DFT results

Within DFT (PBEsol), the (010) ZnGePAs surface (Cc, no. 9) (7.8 Å film) is found to have an ionization energy of 5.14 eV. Within TASK, the (001) surface of potassium cadmium tin sulfide (K2CdSnS4) (I-42m, no. 121) (13.4 Å film) is found to have an ionization energy of 5.99 eV. An isolated sheet of platinum nickel sulfide (PtNiS4) (P2/m, no. 10) (1 layer) was studied in rev-vdW-DF2, where its ionization energy equals 6.31 eV. The (010) surface of chromium oxide (Cr2O3) (Immm, no. 71) (3.9 Å film) was studied in r2SCAN meta-GGA (remark: not the ground state), where its ionization energy equals 4.69 eV. Within r2SCAN meta-GGA, the (010) BiSrO2Br surface (P21/m, no. 11) (4.2 Å film) is found to have an ionization energy of 6.27 eV. Within HSE06 hybrid DFT, an isolated sheet of Bi4Sb2SeTe8 is found to have an ionization energy of 5.53 eV. The (010) surface of GdO2 (C2/m) (3.9 Å film) was studied in DFT (PBEsol), where its ionization energy equals 4.61 eV. Within HSEsol, the (11-20) surface of cesium platinum fluoride (Cs2PtF6) (P-3m1, no. 164) (9.3 Å film) is found to have an ionization energy of 7.61 eV. Within HSE06 hybrid DFT, a slab model of the (001) surface of gallium bromide (GaBr2) (about 10 Å thick, with I for the outermost Br) is found to have an ionization energy of 6.82 eV. Within MS-B86bl, the (010) MnCO3 surface (P2/c, no. 13) (14.3 Å film) (remark: not the ground state) is found to have an ionization energy of 5.31 eV. Within r2SCAN meta-GGA, the (10-10) Zn5MgSe4Te2 surface (P31m, no. 157) (12.4 Å film) is found to have an ionization energy of 5.90 eV. the (11-20) GaB3N3P surface (P3m1, no. 156) (4.3 Å film) was studied in optPBE-vdW, where its ionization energy equals 5.30 eV. The (101) surface of hafnium oxide (HfO2) (P42/nmc, no. 137) (5.8 Å film) was studied in r2SCAN meta-GGA, where its ionization energy equals 6.89 eV. Within vdW-DF2, the (010) Cd3Mg2STe4 surface (Cm, no. 8) (9.0 Å film) is found to have an ionization energy of 5.84 eV. Within HSE03, the (100) Rb5H3Cl2 surface (C2/m, no. 12) (18.7 Å film) is found to have an ionization energy of 3.25 eV. Within SG4, the (10-10) surface of cadmium zinc sulfide (CdZn2S3) (P31m, no. 157) (11.7 Å film) is found to have an ionization energy of 5.83 eV. Within HISS, the (100) Ge2Si5 surface (C2/m, no. 12) (15.7 Å film, hydrogen-capped) is found to have an ionization energy of 5.18 eV. Within DFT (PBEsol), the (010) surface of calcium silver antimonide (CaAgSb) (Pnma, no. 62) (4.6 Å film) is found to have an ionization energy of 3.98 eV. Within DFT (PBEsol), the (101) PtTl2Cl4Br2 surface (I4/mmm, no. 139) (22.8 Å film) is found to have an ionization energy of 6.52 eV. The (010) surface of gadolinium scandium oxide (GdScO3) (P21/m, no. 11) (7.7 Å film) was studied in r2SCAN meta-GGA, where its ionization energy equals 4.98 eV. the (11-20) GaIn2PSb2 surface (P3m1, no. 156) (6.5 Å film) was studied in TASK, where its ionization energy equals 4.91 eV. Within DFT (PBEsol), the (100) ordered Mg0.5Zn0.5O surface (P4/nmm, no. 129) (7.5 Å film) is found to have an ionization energy of 4.52 eV. A S_O center (3-fold site) in a sheet of MnTeMoO6 (1 in 24) was studied in DFT (PBEsol) (remark: not the ground state; doubtful), where its ionization energy equals 5.58 eV. Within vdW-DF-C09, the (110) surface of NaBH4 (P42/nmc) (9.0 Å film) is found to have an ionization energy of 7.07 eV.